DFT results

Task: estimate the HSE result for the (01-1) surface of CoMnV4O12 (P1) (2 O termination above MnV2O2, from the bulk band edges).
Answer: ionization potential 8.05 eV

Task: estimate the r²SCAN result for Sr at the Hf position paired with Ta at the Hf position in o-hafnia (Pca2_1) (remark: the host may rearrange around Sr_Hf–Ta_Hf(+1)).
Answer: transition level above valence band (+1/-1) 0.22 eV

Task: estimate the r2SCAN+rVV10 result for Ag2ZrTe3 (P21/m).
Answer: volume 28.6 Å³/atom

Task: estimate the r2SCAN+rVV10 result for the (103) surface of kesterite AgCuZnSnSe4 (Se termination above Sn and, on the other side, Ag termination above Se).
Answer: mean surface energy 0.60 J/m² and mean tensile surface stress averaged over directions 0.7 N/m

Task: estimate the r2SCAN with HSE06 band edges result for a Se vacancy in olivine-type Mg2SiSe4 (8d site (0.17, 0.52, 0.25)) (remark: further charges may be stable).
Answer: zero phonon line (electron capture at charge +1) 1.87 eV, relaxation energy (electron capture at charge +1) 1.03 eV, mean phonon energy (electron capture at charge +1) 33 meV, lower bound on the Huang Rhys factor (electron capture at charge +1) 31.3, classical barrier to nonradiative capture (electron capture at charge +1) 0.17 eV and emission peak if radiative (electron capture at charge +1) 0.83 eV

Q: What does r²SCAN give for a neutral Si vacancy in ZrCrSi2 (Pbam) (site 4h at 0.04 0.62 0.5, Si-rich)?
A: The formation energy is 2.25 eV.

Q: What does HSE give for a random alloy of Hf0.65Zr0.35Se3 (P21/m)?
A: The gaps to the conduction edge at other points (zone-boundary point k = (0.5, 0, −0.5)) is 1.04 eV and the gaps to the conduction edge at other points (zone-boundary point k = (0, 0, 0.5)) is 1.32 eV.

Q: What does r2SCAN+rVV10 give for Ag2Ti2P2S11 (Pnma)?
A: The formation energy is -0.70 eV/atom.

Q: What does r²SCAN give for the (10-11) surface of PrNi5 (P6/mmm) (half a plane of Ni termination above Ni and PrNi2) (remark: 4f moments left out)?
A: The moment within spheres of topmost atoms (Ni) is 0.71 μB.

Task: estimate the r2SCAN with HSE06 band edges result for Rb4ThMo4O16 (C2/c).
Answer: p type limit above valence band 1.78 eV

Task: estimate the r2SCAN+rVV10 result for Sr(H2SO4)(HSO4)2 (P-1).
Answer: exfoliation energy 23.3 meV/Å², exfoliation energy 28 meV/atom, exfoliation energy without relaxing the layer 38.1 meV/Å², layer ionisation energy 8.99 eV and layer electron affinity 2.06 eV

Q: What does r2SCAN+rVV10 give for the (001) surface of K2Na(CO3)(HCO3)·2H2O (Pnma) (ending in H over 2 O, from the bulk band edges)?
A: The electron affinity is 1.40 eV.